Calculated properties

PBE+D3(BJ) predicts that a Cl$_\text{Se}$ center (site 1 of 4) in ordered W$_{0.5}$Mo$_{0.5}$SSe in P3m1 (dopant: Cl, 8.33%) (remark: doubtful) has a M$_{tot}$ per cell of 0.076 Bohr magnetons and a max. atomic spin moment m$_{s}$ of 0.011 Bohr magnetons. revPBE+D3 gives a Bi$_\text{Sn}$ center in SnGe$_{2}$O$_{6}$ in C2/c (1 in every 4 substituted) a M$_{tot}$ per cell of 1 Bohr magnetons and a max. atomic spin moment m$_{s}$ of 0.194 Bohr magnetons.